Calculated properties

- Ag5Cl4Br (I4/mmm, no. 139): GFN1-xTB (tight binding) bulk modulus 59 GPa